Calculated properties

The (11-22) surface of Zr5Ge3N in P63/mcm (ending in Ge over 2 Zr) was studied in DFT (r2SCAN), where its workfunction equals 3.61 eV.
The (-111) surface of Cu4NiSi2S7 in P1 (ending in Si over S) was studied in DFT (r2SCAN), where its workfunction equals 4.56 eV.
The (100) surface of SrAu2Al2 in P4/nmm (ending in SrAu2Al2 over SrAu2Al2) was studied in DFT (r2SCAN), where its workfunction equals 3.79 eV.
Within DFT (r2SCAN), the (111) surface plane of Co7Ni in Fm-3m (terminated by 4 Co, with Co3Ni beneath) is found to have a workfunction of 5.07 eV.
The (110) surface plane of Zr8C3N2 in C2/m (terminated by 2 Zr, with CN beneath) was studied in DFT (r2SCAN), where its workfunction equals 3.17 eV.
The (101) surface plane of TaP in I41md (terminated by half a layer of P, with Ta beneath) was studied in DFT (r2SCAN), where its workfunction equals 4.73 eV.
The (010) surface plane of Zr2CO in C2/c (terminated by O (out of Zr2CO), with Zr2C (out of Zr2CO) and Zr2CO beneath) was studied in DFT (r2SCAN), where its workfunction equals 4.28 eV.
Within DFT (r2SCAN), the (001) surface plane of YAuAl3 in I4mm (terminated by half a layer of Y, with Al beneath) is found to have a workfunction of 3.70 eV.
The (001) surface of Zr3AlC in Cmcm (ending in Zr over C) was studied in DFT (r2SCAN), where its workfunction equals 3.53 eV.
Within DFT (r2SCAN), the (10-1) surface plane of Sc6GeTe5 in C2/m (Sc-terminated, with Sc4GeTe5 beneath) is found to have a workfunction of 3.44 eV.
The (40-1) surface plane of Nb2Te3 in C2/m (Te-terminated, with Nb, Te, Te and Nb beneath) was studied in r2SCAN+rVV10, where its workfunction equals 4.76 eV.
Within DFT (r2SCAN), the (100) surface plane of Sc2NiCuGa4 in Amm2 (terminated by half a layer of ScCu, with Ga beneath) is found to have a workfunction of 3.73 eV.
Within DFT (r2SCAN), the (110) surface plane of Heusler Ni2CuSn (Ni2CuSn-terminated, with Ni2CuSn beneath) is found to have a workfunction of 4.71 eV.
Within DFT (r2SCAN), the (0001) surface of Sc4InN3 in P63/mmc (ending in In over Sc) is found to have a workfunction of 4.36 eV.
The (001) surface of La2MgRhO6 in P21/c (ending in La2O2 over 2 O) was studied in DFT (r2SCAN), where its workfunction equals 2.91 eV.
Within DFT (r2SCAN), the (001) surface plane of CeYbS3 in Cmcm (CeS-terminated, with S beneath) is found to have a workfunction of 3.95 eV.